DFT-r2SCAN gives La₆CoRh₂Pt (R3) a real permittivity ε′ at 633 nm of -0.40 and an ε″(633 nm) of 18. DFT-r2SCAN predicts that Sr2PtGa3Al4 (P-4m2) has a real permittivity ε′ at 633 nm of 7.4 and an ε″(633 nm) of 24. DFT-r2SCAN predicts that Sc3SiN (P4/mbm) has a real permittivity ε′ at 633 nm of 4.7 and an ε″(633 nm) of 11. DFT-r2SCAN gives Rh₂GeP (P2₁/c) a real permittivity ε′ at 633 nm of 16 and an ε″(633 nm) of 23. DFT-r2SCAN predicts that HfAuZn (P6₃/mmc) has a real permittivity ε′ at 633 nm of -2.3 and an ε″(633 nm) of 22. DFT-r2SCAN gives CaPd2In2 (P4/nmm) a real permittivity ε′ at 633 nm of -12 and an ε″(633 nm) of 10. DFT-r2SCAN predicts that Sc8As3Se4S (R-3m) has a real permittivity ε′ at 633 nm of 3.1 and an ε″(633 nm) of 4.0. DFT-r2SCAN gives ZrCoSi₂ (Immm) a real permittivity ε′ at 633 nm of 14 and an ε″(633 nm) of 19. DFT-r2SCAN predicts that GdMnGe (Pnma) has a real permittivity ε′ at 633 nm of 8.3 and an ε″(633 nm) of 19. DFT-r2SCAN predicts that Sc₆AsTe₃Se₂ (C2/m) has a real permittivity ε′ at 633 nm of 0.81 and an ε″(633 nm) of 5.7. DFT-r2SCAN gives Ti₃TaRu₂ (P4/mmm) a real permittivity ε′ at 633 nm of 11 and an ε″(633 nm) of 34. DFT-r2SCAN gives Pt5Ga3 (Cmmm) a real permittivity ε′ at 633 nm of 5.4 and an ε″(633 nm) of 19.